Calculated properties

When a surface Mg atom (bonded to 5 O, and to F of the adsorbate; 0.1 Å above the adsorbate-free surface's top heavy atom; one of 4 alike) beside intact adsorbed WF6 on bare MgO(100) (coverage 0.71 per nm²) is calculated with r2SCAN ΔSCF on r2SCAN+rVV10 geometries (remark: its lab check passed, but had no case like this; a bond of the surface opens), the ΔEB(Mg 2p3/2) relative to the substrate line is 0.81 eV, the Mg 2p3/2 XPS shift due to initial-state effects, measured from the substrate's own peak is 0.57 eV and the final-state (screening) contribution to the Mg 2p3/2 binding energy shift from the substrate line is 0.24 eV.